Simulation summary

r2SCAN meta-GGA gives a (11-20)-oriented surface of Cs₃F₂Cl [P-3m1, trigonal] (thickness t = 11.0 Å) a γ_surf of 0.23 J/m2.

GGA-PBEsol predicts that the (110) surface of Co2Pt2NiAl [P4mm] (7.6 Å film) has a γ_surf of 2.38 J/m2.